First-principles data

PBEsol predicts that HgZnS2 (space group P3m1) (+4.5% shear strain between [1-100] and [11-20]) has a calculated min. direct gap of 0.153 eV.
PBE+U gives Gd3MoC7 (space group Cmcm, no. 63) a volume per atom of 13 A^3/atom.